First-principles data

Compound, Space group, Functional, Result
β-selenium dioxide, -, r2SCAN+rVV10, average atomic basin volume of selenium from Bader analysis 14.0 Å^3; average atomic basin volume of oxygen from Bader analysis 13.9 Å^3
Ti8CN2, C2/m, r2SCAN, average atomic basin volume of titanium from Bader analysis 14.0 Å^3; average atomic basin volume of carbon from Bader analysis 13.9 Å^3; average atomic basin volume of nitrogen from Bader analysis 12.1 Å^3
ScMg3Ir8, P3m1, r2SCAN, average atomic basin volume of scandium from Bader analysis 10.5 Å^3; average atomic basin volume of magnesium from Bader analysis 5.8 Å^3; average atomic basin volume of iridium from Bader analysis 20.9 Å^3
ScZrSnC, P-3m1, r2SCAN, average atomic basin volume of scandium from Bader analysis 10.9 Å^3; average atomic basin volume of zirconium from Bader analysis 14.2 Å^3; average atomic basin volume of tin from Bader analysis 31.0 Å^3; average atomic basin volume of carbon from Bader analysis 16.7 Å^3
Fe10Al6B, P-31m, r2SCAN, average atomic basin volume of iron from Bader analysis 15.2 Å^3; average atomic basin volume of aluminum from Bader analysis 7.7 Å^3; average atomic basin volume of boron from Bader analysis 9.8 Å^3
LaY2MgN, P4/mmm, r2SCAN, average atomic basin volume of lanthanum from Bader analysis 28.6 Å^3; average atomic basin volume of yttrium from Bader analysis 22.0 Å^3; average atomic basin volume of magnesium from Bader analysis 34.6 Å^3; average atomic basin volume of nitrogen from Bader analysis 16.7 Å^3
KNiAsO4, R-3, r2SCAN+U, average atomic basin volume of potassium from Bader analysis 20.1 Å^3; average atomic basin volume of nickel from Bader analysis 8.5 Å^3; average atomic basin volume of arsenic from Bader analysis 7.7 Å^3; average atomic basin volume of oxygen from Bader analysis 14.8 Å^3
La6AmO12, R-3, r2SCAN, average atomic basin volume of lanthanum from Bader analysis 19.0 Å^3; average atomic basin volume of americium from Bader analysis 14.3 Å^3; average atomic basin volume of oxygen from Bader analysis 15.5 Å^3
Zr2AuAl, I4/mmm, r2SCAN, average atomic basin volume of zirconium from Bader analysis 16.0 Å^3; average atomic basin volume of gold from Bader analysis 26.9 Å^3; average atomic basin volume of aluminum from Bader analysis 18.0 Å^3
Hf(SO4)2 (hafnium sulfate), Pnma, r2SCAN, average atomic basin volume of hafnium from Bader analysis 9.8 Å^3; average atomic basin volume of sulfur from Bader analysis 3.3 Å^3; average atomic basin volume of oxygen from Bader analysis 13.9 Å^3
La6BiSe5, C2/m, r2SCAN+rVV10, average atomic basin volume of lanthanum from Bader analysis 23.9 Å^3; average atomic basin volume of bismuth from Bader analysis 43.0 Å^3; average atomic basin volume of selenium from Bader analysis 33.4 Å^3
In2S3 (indium sulfide), C2/m, r2SCAN, average atomic basin volume of indium from Bader analysis 15.2 Å^3; average atomic basin volume of sulfur from Bader analysis 28.4 Å^3